Calculated properties

compound	symmetry	functional	result
Zr3Cu2Zn3	P-62m	r²SCAN	unscreened Drude plasma energy 3.10 eV; minimum unscreened plasma energy over polarizations 2.00 eV; lowest volume plasmon energy E_p 14.74 eV; negative of the ratio of the real to the imaginary part of the permittivity at 633 nm 0.20; absorptance averaged over the solar spectrum in the opaque limit 41 %; luminous transmittance of a 10 nm thick film 23 %
Sc2RuAu	Fm-3m	r²SCAN	unscreened Drude plasma energy 5.78 eV; lowest volume plasmon energy E_p 12.30 eV; negative of the ratio of the real to the imaginary part of the permittivity at 633 nm 0.21; absorptance averaged over the solar spectrum in the opaque limit 39 %; luminous transmittance of a 10 nm thick film 38 %; mean imaginary part of the interband dielectric function from 800 to 2500 nm 32
Y5NS4	I4/mmm	r²SCAN	unscreened Drude plasma energy 5.08 eV; minimum unscreened plasma energy over polarizations 3.80 eV; lowest volume plasmon energy E_p 2.68 eV; width of the transparent window on the high-energy side of the plasmon 0.20 eV; negative of the ratio of the real to the imaginary part of the permittivity at 633 nm 1.6; absorptance averaged over the solar spectrum in the opaque limit 35 %
BaPrMn2O5	P4/mmm	r²SCAN+U	unscreened Drude plasma energy 2.64 eV; minimum unscreened plasma energy over polarizations 0.03 eV; lowest volume plasmon energy E_p 1.49 eV; onset of interband transitions 2.94 eV; width of the transparent window on the high-energy side of the plasmon 1.45 eV; absorptance averaged over the solar spectrum in the opaque limit 73 %